Calculations on the band of the bend of SiH bonded to two Ge and Si (2 modes per cell) at the reacting site after the step GeH4(g) → GeH3* + H* (at the two atoms of one dimer (bare Si and bare Si)) on clean Si0.5Ge0.5(001)-2×1 (2.5 nm² cell) with r²SCAN+rVV10 (remark: the product may have lower forms) yield a harmonic wavenumber of the band's lowest mode of 610 cm-1 and a harmonic wavenumber of the band's highest mode of 617 cm-1.

Calculations on substitutional cobalt in diamond cubic silicon (Fd-3m) (charge -2, spin 3/2, about Td symmetry, nucleus: Si with 4 Si at 2.35 to 2.36 Å, 7.71 Å from the atom with the most spin, mean of 12 alike) with DFT-HSE06 (remark: sensitive to the k-mesh; the isotropic part lacks core polarization) yield a principal ²⁹Si hyperfine value (smallest in size) of -1.20 MHz, a principal ²⁹Si hyperfine value (middle in size) of -1.25 MHz and a principal ²⁹Si hyperfine value (largest in size) of -1.86 MHz.

With DFT-r2SCAN, we obtain for a Ga atom (bonded to 4 O; 3.88 Å from the defect) at an O vacancy holding two H (charge 0; as two H on metals; the missing O was bonded to 1 In, 1 Ga and 1 Zn; nearest metals Zn at 2.6 Å, In at 2.6 Å, Ga at 2.7 Å, Zn at 2.9 Å and Zn at 3.2 Å) in amorphous InGaZnO4 of low density (5.53 g/cm³) (remark: not checked against measurements; a learned potential made the glass; with the core hole its sign may differ) an initial-state Ga 1s binding-energy shift (relative to its element's mean in the defect-free film) of -0.15 eV and an initial-state Ga 1s binding-energy shift (relative to the same atom without the defect) of -0.29 eV.

With DFT-HSE06, we obtain for an H-occupied O vacancy in amorphous In-Ga oxide with In:Ga = 3:1 (EF − E_CBM = 0, vs. ½O2 and ½H2) (remark: a learned potential made the glass; not checked against measurements) a standard deviation over sites of the formation energy (charge +1) of 0.38 eV.

Calculations on gaseous Zn(NHtBu)2 with PBE0-D3(BJ) yield a Zn-N distance (centre to ligand) of 1.796 Å, an intrinsic atomic orbital charge on the central Zn of 1.33 e and a Bader charge on the central Zn of 1.06 e.

With DFT-r2SCAN, we obtain for orthorhombic OsLu3 (Pnma) (cell edges c, a, b in order of increasing length) a lattice constant a of 7.266 Å, a lattice constant b of 8.749 Å and a lattice constant c of 6.128 Å.

Calculations on an O atom (bonded to 2 In, 1 Ga and 1 Zn; 3.26 Å from the defect) at interstitial H (charge +1; as a hydroxyl; nearest metals In at 2.7 Å, Ga at 2.7 Å, In at 2.7 Å, In at 2.8 Å and In at 2.9 Å) in amorphous In-Ga-Zn oxide (In:Ga:Zn = 4:1:1) with DFT-r2SCAN (remark: not checked against measurements; a learned potential made the glass; without the cell's charged background, about 0.2 eV higher per unit of positive charge; with the core hole its sign may differ) yield an initial-state O 1s binding-energy shift (relative to its element's mean in the defect-free film) of -0.36 eV and an initial-state O 1s binding-energy shift (relative to the same atom without the defect) of 0.08 eV.

Calculations on a ruthenium atom occupying an aluminum lattice site in corundum (aluminum oxide) with DFT-HSE06 (remark: less sure for a partly filled d or f shell; the host's gap may be too narrow) yield a transition level above valence band (+2/+1) of 1.39 eV, a transition level below conduction band (+2/+1) of 6.72 eV, a transition level above valence band (+1/0) of 2.68 eV, a transition level below conduction band (+1/0) of 5.43 eV, a transition level above valence band (0/-1) of 4.36 eV and a transition level below conduction band (0/-1) of 3.75 eV.

Calculations on scission of chemisorbed CH3CHCH into adsorbed CH3CCH and adsorbed H on CsCl-type RuSi(110) with Ru/Si termination with RPBE//rev-vdW-DF2 yield an activation barrier from the adsorbed reactant of 0.84 eV.

Calculations on a Ga atom (neighbours O at 1.82, 1.82 and 1.91 Å; nearest metal Ga at 3.13 Å; 1.73 Å from the defect) with the most spin in its sphere at an O vacancy (charge +1; the missing O was bonded to 3 Ga; nearest metals Ga at 1.7 Å, Ga at 2.0 Å, Ga at 2.1 Å, Ga at 2.8 Å and Ga at 3.4 Å) in amorphous In-Ga-Zn oxide (In:Ga:Zn = 1:4:1) with HSE06 on r²SCAN geometries (remark: a learned potential made the glass; this form is never the stable one in HSE06) yield a net s spin on the atom (in its PAW sphere) of 0.108 electrons, a net p spin on the atom (in its PAW sphere) of 0.120 electrons and a net d spin on the atom (in its PAW sphere) of 0.008 electrons.

Calculations on gaseous VOBr3 (name: tribromooxovanadium) with ωB97M-V//ωB97X-D3(BJ) (remark: not checked against measurements; unsure, as CCSD(T) disagrees) yield a vertical electron affinity of 3.38 eV, an adiabatic electron affinity of 3.91 eV and an anion vertical detachment energy of 4.34 eV.

With rev-vdW-DF2, we obtain for gaseous Zr(C5H5)2Cl2 (from the crystal with space group P-1, 4 formula units per primitive cell) a dipole moment of 4.42 D, a lowest harmonic wavenumber of 19 cm-1, a mean Zr-Cl bond length of 2.424 Å and a mean Zr-C bond length of 2.532 Å.